H/Si(110) (1 H on each first-layer Si), reaction Si-H* + SiH3Me → Si-SiH2Me* + H2 (SiH3Me = methylsilane), in-plane cell area 1.25 nm² | r2SCAN+rVV10 | length of the new Si-Si bond in the product 2.36 Å